{"compound": "isolated Rh⁰–Ta⁰ atom pair", "system": "lowest of the calculated electronic states", "method": "scalar-relativistic r2SCAN", "gap from the lowest to the next electron configuration found with the atoms 0.8 Å apart [eV]": 0.20, "gap from the lowest to the next electron configuration found with the atoms 0.9 Å apart [eV]": 0.48, "gap from the lowest to the next electron configuration found with the atoms 1 Å apart [eV]": 0.57, "gap from the lowest to the next electron configuration found with the atoms 1.1 Å apart [eV]": 0.27, "gap from the lowest to the next electron configuration found with the atoms 1.2 Å apart [eV]": 0.09, "gap from the lowest to the next electron configuration found with the atoms 1.3 Å apart [eV]": 0.22}
{"compound": "isolated Ti⁰–Ag⁰ atom pair", "system": "lowest of the calculated electronic states", "method": "scalar-relativistic r2SCAN", "gap from the lowest to the next electron configuration found with the atoms 1.1 Å apart [eV]": 0.31, "gap from the lowest to the next electron configuration found with the atoms 1.2 Å apart [eV]": 0.15, "gap from the lowest to the next electron configuration found with the atoms 1.3 Å apart [eV]": 0.06, "gap from the lowest to the next electron configuration found with the atoms 1.4 Å apart [eV]": 0.18, "gap from the lowest to the next electron configuration found with the atoms 1.5 Å apart [eV]": 0.23, "gap from the lowest to the next electron configuration found with the atoms 1.6 Å apart [eV]": 0.04}